DFT results

MgHgZn2S4 [P3m1]
functional: PET-OMat-S (machine-learned potential)
remark: without LO-TO splitting
highest Γ-point phonon frequency: 367 cm^-1

SrAg₃Ga₂ [P6/mmm]
functional: optB86b-vdW
N(E) within ~0.2 eV of EF: 0.486 states/eV per atom

InGa2As3 [C2221]
functional: DFT-PBEsol
remark: without LO-TO splitting
highest Γ-point phonon frequency: 258 cm^-1

Zr₂Rh₆B [Fm-3m]
functional: hybrid DFT (HSE06)
Hill-averaged Poisson ratio: 0.298
longitudinal sound velocity vl (polycrystalline): 6.120 km/s
polycrystalline shear wave velocity: 3.283 km/s
elastic Debye temperature θD: 451.8 K

In3Ga2AsSb4 [R3m]
functional: hybrid DFT (HSE06)
mean atomic volume: 31.3 Å3/atom

CoPtNi₂GeSi [P4mm]
functional: DFT (r2SCAN)
N(E) within ~0.4 eV of EF: 0.692 states/eV per atom
highest Γ-point phonon frequency of the simulation cell: 397.1 cm^-1

CaCl2-type RuO₂ [Pnnm]
functional: hybrid DFT (HSE06)
N(E) within ~0.4 eV of EF: 0.224 states/eV per atom
highest Γ-point phonon frequency of the simulation cell: 720.5 cm^-1

YMoO₄ [C2/c]
functional: DFT (r2SCAN)
enthalpy of formation: -2.93 eV per atom

YScCu2Te4 [P2/m]
functional: optPBE-vdW
remark: doubtful: the gap is so narrow that the bands may be inverted
direction-averaged hole mass mh (harmonic mean): 0.295 m_e

In₃YSb₂Te₆ [Cm]
functional: DFT (LDA)
mean atomic volume: 31.6 Å3/atom

SrPtGa [P-6m2]
functional: PET-OMAD-S (machine-learned potential)
bulk modulus B: 65 GPa

LiBeAs [P6₃mc]
functional: DFT-PBEsol
electron effective mass: 0.41 m_e

La₆InAgZn₄ [I4/mmm], same cell size and shape as Y₆InAgZn₄
functional: DFT (r2SCAN)
average nearest-neighbor distance: 3.101 Å
d_avg (La site to first-shell neighbours): 3.300 Å

Pt₂Ge₂TeS [P2₁], under an applied pressure of 5 GPa
functional: DFT-PBEsol
min. optical phonon freq. at Γ (imag. as negative): 91.36 cm^-1

ordered Mg₀.₇₅Cd₀.₂₅S [R-3m]
functional: WC
calculated smallest direct gap: 2.176 eV

ordered Mo₃Sn₀.₅Ge₀.₅ [Pm-3]
functional: DFT-PBEsol
longitudinal sound velocity vl (polycrystalline): 6.260 km/s
polycrystalline shear wave velocity: 3.393 km/s
elastic Debye temperature θD: 451.5 K